crystal  space group  system  theory  result  measured
ordered TaWS₃.₅Te₀.₅  P1  Sc substitutional on Ta (4-fold site), 1 out of 4  HSE06+D3(BJ)  density of states within about 0.4 eV of the Fermi energy 0.306 states/eV per atom  -
ScGaAl  P-6m2  Ge substitutional on Ga, 1 out of 12  HSE06  density of states within about 0.4 eV of the Fermi energy 0.293 states/eV per atom  -
TiMoAl₄  I-4m2  neutral missing Al atom (next to 8 Al and 4 Mo), simulation box of 48 atoms  r2SCAN  density of states within about 0.4 eV of the Fermi energy 0.564 states/eV per atom  -
Zr₂InGa₂  P4/mbm  neutral interstitial Zr, simulation box of 30 atoms  vdW-DF3-opt1  density of states within about 0.4 eV of the Fermi energy 0.539 states/eV per atom  -
ordered PtS₀.₆SeTe₀.₄  P3m1  As substitutional on S (site 3 of 3), 1 out of 9  rVV10  density of states within about 0.4 eV of the Fermi energy 0.303 states/eV per atom  -
Sb6Te3Se  Pm  -  PBEsol  density of states within about 0.4 eV of the Fermi energy 0.462 states/eV per atom; mixing energy relative to Sb₃Te₂ and Sb₃Se₂ in the R-3m structure 4.812 meV/atom  -
K2IrBr6  Fm-3m  -  r2SCAN  density of states within about 0.4 eV of the Fermi energy 0.767 states/eV per atom  -
TiNb₂Si₂  P4/mbm  Al substitutional on Si, 1 out of 12  r2SCAN+SOC  density of states within about 0.4 eV of the Fermi energy 0.305 states/eV per atom  -
WMo3C2  P2  -  HSEsol  density of states within about 0.4 eV of the Fermi energy 0.431 states/eV per atom  -
Ti4ZnGeC2  P-6m2  F substituting for C, 1 in 8  r2SCAN  density of states within about 0.4 eV of the Fermi energy 0.464 states/eV per atom  -
Ag4Al5  P-1  -  MS-PBEl  density of states within about 0.4 eV of the Fermi energy 0.314 states/eV per atom  -
δ′-Ti₂N  I4₁/amd  Al substitutional on Ti, 1 out of 20  PBEsol  density of states within about 0.4 eV of the Fermi energy 0.478 states/eV per atom  -
HfNi₄Al₃  R-3m  Si substitutional on Al (8-fold site), 1 out of 12  HSE06  density of states within about 0.4 eV of the Fermi energy 0.397 states/eV per atom  -
Mg₅PdIn  P4/mmm  -  r2SCAN+SOC  density of states within about 0.4 eV of the Fermi energy 0.326 states/eV per atom  -
Fe5Si3  P63/mcm  -  EV93  density of states within about 0.4 eV of the Fermi energy 0.833 states/eV per atom; near-EF spin polarization -51.94 %; maximum spin magnetic moment on a single atom 1.990 Bohr magnetons  ordered moment 1.55 μB (D8_8 (Mn5Si3 type), for Fe, 0 K, 6g site)
RuIrO₄  I4₁md  neutral missing Ru atom, simulation box of 24 atoms  OFR2  density of states within about 0.4 eV of the Fermi energy 0.549 states/eV per atom  -